DFT results

OPt2S (Fmmm) / rSCAN (remark: doubtful: it includes the strain energy of another functional's geometry) / enthalpy of mixing ΔH_mix from the P42/mmc end members PtS and PtO 59.24 meV per atom